Calculated properties

According to DFT-r2SCAN, K3Cr(O2)4 [I-42m] has a formation energy from the elements of -1.3 eV atom⁻¹.